Computed values

Compound  Space group  Case  Theory  Remark  Result
RuAl  Pm-3m  step along [1-10] on the (110) surface, unreconstructed, one layer high  LDA on rescaled PBEsol geometries  not checked against measurements; not converged with the slab's thickness or the k-mesh; not resolved from the numerical error  step interaction parameter A (E_int/L = A/w² for step length L and terrace width w) 336 meV Å
3-layer stack of GaSe in AbbA CaaC AbbA stacking  -  site letters run upward through the stack, cations lowercase and anions uppercase  LDA  not checked against measurements  difference in mean electrostatic potential at the atomic sites (layer 2 minus layer 1, counted from the bottom) 42.3 mV; difference in mean electrostatic potential at the atomic sites (layer 3 minus layer 2, counted from the bottom) -42.3 mV
non-polar orthorhombic (Pbcn) Hf0.5Zr0.5O2 with Sc on 6.25% of the cation sites, compensating vacancies on 1.56% of the O sites and uncompensated vacancies on 1.56% of the O sites  -  no applied stress, one SQS realization with cell contents Hf15Zr15Sc2O62  r²SCAN+rVV10  not checked against measurements; a structure wasn't relaxed in its final electronic state; an electronic state is unsure  pseudocubic short-axis length 4.980 Å; middle pseudocubic lattice parameter 5.190 Å; longest pseudocubic lattice parameter 5.634 Å
L12 VIr3  -  r²SCAN geometry  PBEsol + Boltzmann transport with a constant mean free path  the same calculation in r2SCAN missed its lab check  apparent carrier density 1/(e·abs(⟨RH⟩)) at 295 K 11.9 ×10²² cm⁻³; μH(295 K) per nm of mean free path 0.508 cm²/(V s)
chlorine interstitial (Cl_i) in amorphous Ga-Zn oxide with Ga:Zn = 2:1  -  site where it sits as a chloride ion in charge state -1, Cl bonded to Zn at 2.29 Å and Ga at 2.42 Å, EF at the CBM, relative to ½Cl2  HSE06  a learned potential made the glass; not checked against measurements; one site in one model  defect formation energy E^f[X^q] for q = -1 -1.08 eV
amorphous oxide of In and Ga in the atomic ratio 2:1  -  O atom (bonded to 3 In and 1 Ga; 2.76 Å from the defect) at interstitial H (charge +1; as a hydroxyl; nearest metals In at 2.5 Å, In at 2.6 Å, Ga at 2.6 Å, In at 2.6 Å and In at 2.7 Å)  HSE06 on r²SCAN geometries  such values missed their lab check; a learned potential made the glass  ¹⁷O quadrupolar coupling constant C_Q 2.17 MHz
gaseous IrF(NH2)  -  name: amidofluoroiridium  binary-encounter-Bethe (BEB) theory on Hartree-Fock orbitals with an ωB97M-V threshold  not checked against measurements; Hartree-Fock's electronic state may differ from DFT's; a ground state's spin is unsure  total EI cross section (10 eV) 0.0635 Å²; total EI cross section (12 eV) 0.350 Å²; total EI cross section (15 eV) 1.25 Å²; total EI cross section (20 eV) 2.91 Å²; total EI cross section (30 eV) 5.58 Å²; total EI cross section (50 eV) 7.93 Å²
amorphous Si3N4 with 4.3 NH2 and 4.3 NH per nm², carrying the product of N-H* + Ru(C6H6)(chd) → N-Ru(C6H6)(chd·H)*  -  reaction Ru(C6H6)(chd·H)* + H2 → Ru(chd·H)(H2)* + C6H6 (with the co-reactant's H-H bond parted), 1.16 nm² of surface per supercell  ωB97M-V//r²SCAN+rVV10  not checked against measurements; a lower path may exist; its edge-sharing tetrahedra may be unusually reactive; one patch of a glass that a learned potential made; the precursor's own reaction is doubtful; the slab has a lower form  transition-state energy relative to the adsorbed state 0.47 eV; transition-state energy relative to the separated reactants 0.34 eV
4H-carborundum  -  silicon self-interstitial (Si_i), spin-polarized, total moment 1 μB at charge state +1 and 0 μB at charge state 0  HSE06  a lower state was found; one charge is never the lowest (negative U); such values missed their lab check  ΔE_rel at q = +1, initial geometry q = 0 0.42 eV; Huang-Rhys parameter for charge state +1, from the relaxed geometry of charge state 0 6.3; effective mode energy in charge state +1, one-dimensional +1/0 configuration coordinate 58 meV; ΔE_rel at q = 0, initial geometry q = +1 0.40 eV; Huang-Rhys parameter for charge state 0, from the relaxed geometry of charge state +1 6.0; effective mode energy in charge state 0, one-dimensional +1/0 configuration coordinate 59 meV
Si(100)(2×1)-Cl, one Cl atop each dimer atom  -  etch step (*Si)2(*SiCl)SiCl + HCl(g) → (*Si)(*SiCl)SiCl2 + *SiH (HCl breaking the Si-Si back bond), periodic surface cell, 1.18 nm² in area  ωB97M-V//r²SCAN+rVV10 with a CCSD(T) cluster correction  r2SCAN+rVV10 missed its lab check on barriers  intrinsic barrier from the adsorbed state 1.90 eV; transition-state energy relative to the separated reactants 1.74 eV; energy barrier for the back reaction 1.59 eV; largest cumulative energy rise between any state and a later one on the reaction pathway 1.90 eV
CsCl-type RhAl(110) with an ordered adlayer of one H atom per primitive surface cell  -  primitive surface mesh  r²SCAN  the layer's order was imposed  mean interatomic distance of bonded Rh–H pairs linking added atoms and substrate 1.85 Å
amorphous InGaZnO4 of low density (5.53 g/cm³)  -  O atom (neighbours Ga at 1.90 Å (which has 4 O), Zn at 2.03 Å (4 O), Zn at 2.05 Å (4 O), Zn at 2.08 Å (4 O)), defect-free, quenched sample 3, 1 eV broadening, energy scale calibrated to ZnO's measured peak  r²SCAN with half a core hole  not checked against measurements; a learned potential made the glass  O K-edge XAS peak cross-section (1st of 3 peaks) 1.24 Mb; cross section at the 2nd of 3 maxima in the O K-edge NEXAFS 0.92 Mb; O K-edge XANES intensity at the top of peak 3 of 3 (as a cross section) 0.47 Mb
amorphous InGaZnO_x (In/Ga/Zn molar ratio 2/3/1)  -  Ga atom (neighbours O at 1.83, 1.85 and 1.93 Å; nearest metal Ga at 2.89 Å; 1.81 Å from the defect) with the most spin in its sphere at an O vacancy holding one H (charge 0; as H on metal; the missing O was bonded to 1 In and 2 Ga; nearest metals Ga at 1.8 Å, Ga at 1.9 Å, In at 2.2 Å, Ga at 3.5 Å and Ga at 3.8 Å)  LAK on r²SCAN geometries  not checked against measurements; a learned potential made the glass; the isotropic part lacks core polarization; this form is never the stable one in HSE06  ⁶⁹Ga isotropic HFC constant 1499 MHz; smallest-magnitude principal value of the ⁶⁹Ga hyperfine tensor 1434 MHz; intermediate-magnitude ⁶⁹Ga A-tensor principal component 1436 MHz; ⁶⁹Ga hyperfine coupling Azz (largest-magnitude principal value) 1625 MHz
inward migration of silicon at the Al/Ni-terminated (110) surface of NiAl  -  1.4 Si atoms/nm², from its most stable site on the surface to that 2.15 to 4.3 Å deep  rev-vdW-DF2 + harmonic transition-state theory  not checked against measurements  decadic logarithm of the 200 °C rate coefficient in s⁻¹ -30.0; decadic logarithm of the 300 °C rate coefficient in s⁻¹ -22.7; decadic logarithm of the 400 °C rate coefficient in s⁻¹ -17.5
ZrO2:Sb (12.5 cat%) in the monoclinic P21/c phase with compensating V_O on 3.12% of sites  -  no applied stress, one SQS realization with cell contents Zr28Sb4O62  HSE06  not checked against measurements  calculated electronic band gap (counting any defect levels) 3.1 eV
gas-phase dissociation InMe3(C2H4)⁺ → InMe3 + C2H4⁺  -  -  ωB97M-V//ωB97X-D3(BJ)  not checked against measurements  energy of dissociation at 0 K 2.77 eV
adsorbed CN on the (211) surface of iridium  -  slab area 1.09 × 10⁻¹⁴ cm² per cell  r²SCAN+rVV10//rev-vdW-DF2  the surface itself rearranges  mean formation energy per adsorbate at 14.6 per nm², referenced to CH4(g), NH3(g) and H2(g) 3.28 eV
Ru(0001), with a quarter layer of O in hcp hollows (2×2)  -  surface Ru atom (bonded to H and 9 Ru; 1.2 Å below the adsorbate-free surface's top heavy atom) beside intact adsorbed NEt3, coverage 0.99 per nm²  PBEsol ΔSCF on r²SCAN+rVV10 geometries  its lab check passed, but had no case like this  Ru 3d5/2 core-electron binding energy (CEBE) from EF on a scale anchored to one measured line 279.59 eV; Ru 3d5/2 BE shift from the substrate signal -0.40 eV
Te on Mo's site in free-standing monolayer 2H-MoTe2  -  -  rev-vdW-DF2  such values missed their lab check  acceptor level (0/-1) above Ev 0.65 eV; acceptor level (0/-1) below Ec 0.45 eV; absolute (0/-1) transition level (vacuum level = 0) -4.43 eV; double acceptor level (-1/-2) above Ev 1.46 eV; double acceptor level (-1/-2) below Ec -0.35 eV; absolute (-1/-2) transition level (vacuum level = 0) -3.62 eV
Li2AuGa intermetallic  F-43m, #216  -  LAK  not checked against measurements  AFS (sum of spin-up and spin-down) 34.2 Å⁻²; mean Fermi velocity vF 11.6 ×10⁵ m/s; DOS at EF 0.278 states/(eV atom)
α-quartz silicon(IV) oxide  -  interstitial hydrogen atom adjacent to an oxygen self-interstitial (H_i–O_i), charge 0, spin 1/2, about C1 symmetry, nucleus: Si with 5 O at 1.63 to 1.95 Å, 1.95 Å from the atom with the most spin  r²SCAN on HSE06 geometries  -  local spin population from Voronoi analysis -0.010 electrons
CH3C(CH2)N* → CH3C(CH)N* + H* on Mo(110)  -  -  rev-vdW-DF2  not checked against measurements  surface reaction energy ΔE, each adsorbate in its own cell -0.41 eV
amorphous Al2O3 surface with an OH density of 7.2 nm⁻²  -  reaction MoCl5 → MoCl4* + Cl* at a full inhibitor layer of methanesulfonic acid (bound by MeSO3H + OH* → CH3SO3* + H2O; 3.6 per nm²), less one molecule per cell,, 1.11 nm² surface unit cell, gas-phase pressure of 10 Pa  transition-state theory on r²SCAN+rVV10  not checked against measurements; an unconfirmed saddle; one patch of a glass that a learned potential made; the product can fall back, so it assumes a further step that takes 1 s; the slab has a lower form; with estimated vibrations  log10 of the site-normalised net rate (s⁻¹) at 250 °C, parallel reactions not considered -0.9; log10 of the site-normalised net rate (s⁻¹) at 400 °C, parallel reactions not considered -3.8; log10 of the site-normalised net rate (s⁻¹) at 550 °C, parallel reactions not considered -5.6
SiHCH3* → CH3* + SiH* on Si-terminated NiSi2(111)  -  -  rev-vdW-DF2  this method missed its lab check  ETS − EIS, with the adsorbed reactant as initial state 1.30 eV
the gas-phase reaction Al(CH3CH(CH3)O)(CH3)2 + HOSiH2OSiH2OH → Al(OSiH2OSiH2OH)(CH3CH(CH3)O)(CH3) + CH4  -  path: direct proton transfer from the second OH; second reactant: a molecular model of a pair of neighbouring silanols; surface modeled: silica  transition-state theory with Eckart tunneling on PBE0-D3(BJ)//ωB97X-D3(BJ)  not checked against measurements; overstated, as the saddle lies below the reactants  log10 k_HPL at 100 °C (k in cm³/molecule/s) -10.1; log10 k_HPL at 200 °C (k in cm³/molecule/s) -11.5; log10 k_HPL at 300 °C (k in cm³/molecule/s) -12.6; log10 k_HPL at 400 °C (k in cm³/molecule/s) -13.3
aqueous conversion of [Co(C2O4)(H2O)4]⁺ (octahedral, singlet, ligand bound by 2 carboxyl O) to [Co(C2HO4)(OH)(H2O)3]⁺ (octahedral, quintet, ligand bound by 2 carboxyl O, protonated at carboxyl O)  -  balanced by liquid water; ligand, in any protonation state: oxalate  r²SCAN-D4/SMD//B3LYP-D4 with no outer waters  not checked against measurements  standard-state Gibbs free energy change (25 °C) 46.0 kJ mol⁻¹
hydrogenated amorphous silicon carbide (SiC:H) with 42% H (modelled as Si40C44H60)  -  one Ne atom, at one cell's bottleneck, in a ring of 12 Si and 12 C atoms, centred 1.52 Å from the nearest atom of the undisturbed glass, closest contact Ne to H 1.95 Å, at the transition state  r²SCAN+rVV10  the glass is a bond-switching model  ω_harm of the guest (highest mode, fixed host) 310 cm-1; 2nd highest guest harmonic frequency in the frozen-host approximation 210 cm-1
H atom loss from gaseous CH2FO to form HCOF  -  parent molecule: fluoromethoxy radical  CCSD(T)//ωB97X-D3(BJ)  not checked against measurements  bond dissociation energy (BDE) at 0 K 0.36 eV
the reaction SiH3I* → SiH3* + I* on Si-terminated CoSi2(111)  -  -  r²SCAN+rVV10//rev-vdW-DF2  the same calculation in rev-vdW-DF2 missed its lab check  ETS − EIS, with the adsorbed reactant as initial state 0.53 eV; apparent activation energy relative to the gas-phase reactant 0.13 eV
the gas-phase dissociative electron attachment e⁻ + SiI → Si + I⁻  -  -  ωB97M-V//ωB97X-D3(BJ)  not checked against measurements  thermochemical reaction threshold ΔE(0 K) 0.06 eV
bare (100) face of TiN  -  RuO4 adsorbed, 1.16 nm² of surface per supercell  transition-state theory on rev-vdW-DF2//r²SCAN+rVV10  not checked against measurements; the adsorbed molecule has a nearly broken bond  activation energy for molecular desorption from the Arrhenius equation at 250 °C 7.20 eV; log10 of the rate constant for non-dissociative desorption in s⁻¹ at 150 °C -68.4; log10 of the rate constant for non-dissociative desorption in s⁻¹ at 250 °C -51.9; log10 of the rate constant for non-dissociative desorption in s⁻¹ at 350 °C -40.8; log10 of the rate constant for non-dissociative desorption in s⁻¹ at 450 °C -32.8
gold dialuminide  Fm-3m, #225  random distribution of Al on the Au sublattice, defect-to-lattice-site ratio 5.8:100, corresponding to 17% of the gold positions  LDA on PBEsol geometries  -  DOS at EF 0.27 states/(eV atom)